{"formula": "4H-SiC", "sg": "P63mc", "case": "As on Si's site next to interstitial H, on the hexagonal site of Si, net spin 0 μB at charge +2 and 1 μB at charge +1, in a metastable form at charge +1", "xc": "DFT-r2SCAN", "remark": "a lower electronic state was found; one charge is never the lowest (negative U); the pair isn't bound at some charges; from an extrapolated curve; such values missed their lab check", "energy released on relaxing charge state +1 from the equilibrium geometry of charge state +2 to its own [eV]": 1.27}
{"formula": "a Si dangling bond (backed by two C and one O) near the interface of SiO2 on 3C-SiC(001)", "case": "0.8 Å into the 3C-SiC from interface 1, total charge 0, reaction: Si• + H2O → Si-OH + H", "xc": "HISS", "remark": "one path at one site in one model; the bonds that change differ from those named; the products have a lower arrangement; not checked against measurements", "reaction energy [eV]": 1.64}
{"formula": "Ag at the Σ3 (112)[1-10] symmetric tilt grain boundary in fcc Rh", "case": "substituting on the most open Rh site, one solute atom per 0.71 nm²", "xc": "DFT-r2SCAN", "remark": "this method missed its lab check", "E_seg vs. substitutional solute in bulk Rh (E_seg < 0: segregation favored) [eV]": -0.38}
{"formula": "WC", "sg": "P-6m2", "case": "Ir migration by the vacancy mechanism, on C's site, paired with a vacancy of C", "xc": "DFT-r2SCAN", "QTAIM charge of Ir in the ground-state configuration [e]": -0.83, "magnetic moment of Ir in the lowest-energy state [μ_B]": 0, "ΔV_rel (ground state) [Å3]": 12.6, "shortest Ir-W distance in the lowest-energy state [angstrom]": 2.39, "shortest Ir-C distance in the lowest-energy state [angstrom]": 2.41}
{"formula": "amorphous In-Ga-Zn oxide (In:Ga:Zn = 5:1:3)", "case": "O atom (bonded to 1 In, 1 Ga and 2 Zn; 2.57 Å from the defect) at an O vacancy holding one H (charge -1; as H on metal; the missing O was bonded to 2 In and 2 Zn; nearest metals In at 1.7 Å, In at 2.0 Å, Zn at 2.3 Å, Zn at 2.9 Å and Ga at 3.6 Å)", "xc": "LAK on r²SCAN geometries", "remark": "such values missed their lab check; a learned potential made the glass; it may ionize in a larger cell; metals trap two of the electrons, and in HSE06 such forms are almost never as stable as charge +1", "C_Q(¹⁷O) [MHz]": -1.38}
{"formula": "gas-phase dissociative ionization e⁻ + MgCpPh → MgCp⁺ + Ph + 2 e⁻", "xc": "ωB97M-V//ωB97X-D3(BJ)", "remark": "not checked against measurements", "thermochemical onset at 0 K [eV]": 9.71}
{"formula": "hydroxylated (101) face of α-cristobalite SiO2 with 4.9 OH nm⁻² present as single silanols", "case": "band of the skeletal bend at Mo bonded to three N and O (mixed with the Mo-N stretch of N bonded to C and Mo; skeletal bend at C bonded to three C and N; the higher in wavenumber of 2 such; one mode per cell) at the reacting site after the step O-H* + Mo(NtBu)2(NMe2)2 → O-Mo(NtBu)2(NMe2)* + HNMe2, cell area 1.6 nm²", "xc": "r²SCAN+rVV10", "remark": "the product may have lower forms", "proportion of the band due to the named motion [%]": 25}
{"formula": "HfO2(-111) (monoclinic, hydroxylated, 2.3 terminal OH + 2.3 bridging OH + 2.3 H2O per nm²)", "case": "O atom (bonded to C, and to Hf of the surface) of intact adsorbed acetic acid, θ = 0.76 nm⁻²", "xc": "r²SCAN ΔSCF on r²SCAN+rVV10 geometries", "remark": "its lab check passed, but had no case like this; at best metastable, as a reacted form is lower", "O 1s binding energy (referenced to the vacuum level of the adsorbate-free surface, calibrated to one measured line) [eV]": 537.45, "O 1s binding energy shift relative to the substrate peak [eV]": 2.71, "O 1s core-level shift excluding final-state screening, relative to the same line of the substrate [eV]": 1.50, "O 1s XPS shift due to final-state effects, measured from the substrate's own peak [eV]": 1.21}
{"formula": "TiSi2(111) surface reaction Si2Cl6* → SiCl2SiCl3* + Cl* (C54 structure, Si-terminated slab, 13.2 at./nm² of preadsorbed F)", "case": "surface cell area 1.36 nm²", "xc": "rev-vdW-DF2", "remark": "the layer has a lower arrangement that the search missed; the surface itself rearranges; counts from the reactant's rearranged layer; the top may be too high, as its layer is in a higher form than the reactant's; the search may have missed a lower arrangement of the layer; may include a further rebuilding of the surface; the layer is metastable; the barrier may be too low, as DFT didn't follow the whole path", "silicon-chlorine distance in the activated complex (bond being broken) [angstrom]": 3.17, "ν_imag of the transition state (magnitude, slab frozen) [1/cm]": 24, "transition-state net Bader charge of the adsorbate [e]": -0.44, "zero-point vibrational energy correction to the forward reaction barrier [eV]": -0.03}
{"formula": "ligand substitution [Hg(C3H4N2)(H2O)5]²⁺ + C3H4N2 ⇄ [Hg(C3H4N2)2(H2O)2]²⁺ + 3 H2O in aqueous medium", "case": "ligand, in any protonation state: pyrazole", "xc": "ωB97M-V/SMD//B3LYP-D4 with 12 explicit outer waters plus a DLPNO-CCSD(T) correction found without them", "remark": "the same calculation in ωB97M-V/SMD missed its lab check; the method's mean absolute error on like measurements is 2.3 log units", "binding constant expressed as log10 K at 25 °C": 9.7}
{"formula": "breakdown of CH3C already adsorbed on Al-terminated NiAl(100) into CH3* and adsorbed C", "xc": "rev-vdW-DF2", "remark": "not checked against measurements", "reaction energy for separately adsorbed reactants and products [eV]": -0.61}
{"formula": "gas-phase protolysis MoCp2Cl2 + N2H4 → Mo(NH2NH)CpCl2 + CpH", "xc": "r²SCAN-D4//ωB97X-D3(BJ)", "remark": "the same calculation in ωB97M-V missed its lab check on activation energies; a far lower saddle may exist", "enthalpy of the transition state at 298 K relative to the separated reactants for step 1 of 2 on the triplet pathway [kJ/mol]": 52.6}
{"formula": "amorphous Al2O3 on an amorphous InGa3Zn2O8 substrate", "case": "Al on Ga's site (charge 0; 2.1 Å into the amorphous InGa3Zn2O8 from the interface; nearest its centre are Al at 0.0 Å, O at 1.8 Å and O at 1.8 Å) in a stack", "xc": "PBEsol on HSE06 geometries", "remark": "atoms' shifts narrowly missed their lab check; one small model of the interface", "initial-state contribution to the defect-induced O 1s binding-energy shift ΔEB of an individual atom 1.8 Å from the defect center (algebraically 3rd highest of 3 distinct shifts at that distance) [eV]": -0.32, "initial-state O 1s core-level shift (CLS) in binding energy due to the defect for a single atom at 1.8 Å from its centre (2nd highest in value of 3 inequivalent sites there) [eV]": -0.20, "initial-state O 1s binding-energy shift caused by the defect (mean over 2 atoms 1.8 Å from the defect's centre, the highest in value of 3 sorts there) [eV]": -0.14, "initial-state shift in the 1s binding energy of one oxygen atom caused by the defect centered 2.7 Å away [eV]": 0.00, "initial-state shift in the 2p binding energy of one gallium atom caused by the defect centered 3.0 Å away [eV]": 0.04, "initial-state shift in the 2p binding energy of one zinc atom caused by the defect centered 3.0 Å away [eV]": 0.03}
{"formula": "(111) face of bare silver", "case": "ordered monolayer of the thiol C11H25NS (R-SH → RS* + ½ H2, R = 11-aminoundecyl), 3.97 × 10¹⁴ molecules/cm², 2 per cell", "xc": "optB88-vdW on rev-vdW-DF2 geometries", "remark": "not checked against measurements; noisy by about 0.05 eV", "work function of the bare surface [eV]": 4.81}
{"formula": "[Fe(C3H4N2)2(H2O)4]³⁺(aq) ⇌ [Fe(C3H4N2)2(OH)(H2O)3]²⁺(aq) + H⁺(aq)", "case": "ligand, in any protonation state: imidazole", "xc": "ωB97M-V/SMD//B3LYP-D4 with no outer waters and a literature proton hydration energy", "remark": "this method missed its lab check; the method's mean absolute error on like measurements is 4.1 log units", "acid ionization constant (pK_a) at 25 °C": -5.2, "standard reaction Gibbs energy at 25 °C [kJ/mol]": -29.9}
{"formula": "NiSi2 (nickel disilicide)", "sg": "Fm-3m", "case": "Re dissolved, chemical potentials bounded by the elemental phases or spontaneous vacancy formation, competing compounds not considered", "xc": "DFT-r2SCAN", "remark": "not checked against measurements", "equilibrium Ea for interstitial diffusion from the ground-state site, Ni-rich [eV]": 6.33, "equilibrium Ea for interstitial diffusion from the ground-state site, Si-rich [eV]": 6.66}